Simulation summary

orthorhombic GaNi$_2$AgF$_8$ [No. 65]
functional: r2SCAN+U
elastic constant (C44): 3.6 GPa
elastic constant (C55): 35.1 GPa
elastic constant (C66): -0.2 GPa

tetragonal AuTi [No. 123]
functional: DFT-r2SCAN
elastic constant (C11): 218 GPa
elastic constant (C12): 88.4 GPa
elastic constant (C13): 134 GPa
elastic constant (C33): 217 GPa
elastic constant (C44): 87.4 GPa
elastic constant (C66): 38.7 GPa